Calculated properties

Sr2Ca2Zn3 (R-3m), (10-11) surface, 8.9 Å film by r2SCAN => work function φ 2.82 eV
ordered Ta₀.₈Nb₀.₂C, slab model of the (001) surface, thickness ≈ 9 Å, V substituted for the outermost Ta by HSE06 => work function φ 4.04 eV
P1 Pd4(110) slab (#88), slab thickness = 5.4 Å by HSE06 => work function φ 4.59 eV
Hf1 Sb1 Te4 (#12), 2D slab, 1-layer by LDA (remark: doubtful) => work function φ 5.38 eV
YO (R-3m), (11-20) surface, 10.7 Å film by HISS+SOC => work function φ 2.60 eV
Au5Cu4 (I4/mmm), (001) surface, 3.6 Å film by r2SCAN => work function φ 4.78 eV
Ag2 Pt1 Y1(100) slab (#139), slab thickness = 4.0 Å by PBEsol => work function φ 3.42 eV
Rh1 Sc3(110) slab (#62), slab thickness = 7.8 Å by PBEsol => work function φ 3.63 eV
Ni3 Ta2(110) slab (#129), slab thickness = 8.9 Å by optPBE-vdW => work function φ 4.84 eV
Be1 Os1 Si1(100) slab (#107), slab thickness = 8.9 Å by SG4 => work function φ 4.48 eV
Al2 Ir2 La1(100) slab (#129), slab thickness = 8.5 Å by optB88-vdW => work function φ 4.18 eV
CrB-type TiB(100) slab, slab thickness = 6.5 Å by HSEsol => work function φ 3.83 eV
Zr2InAl (I-4m2), (100) surface, 8.3 Å film by r2SCAN => work function φ 3.80 eV
Nb1 W2(101̄0) slab (#164), slab thickness = 7.8 Å by rev-vdW-DF2 => work function φ 4.47 eV
La3Zn2Al, (110) film, about 13 Å thick by r2SCAN => work function φ 2.96 eV
La2 Sr1(101̄1) slab (#164), slab thickness = 15.5 Å by r2SCAN => work function φ 2.64 eV